Computed values

r²SCAN gives NaBe4As3 (R-3m) a volume of 16.0 A^3/atom.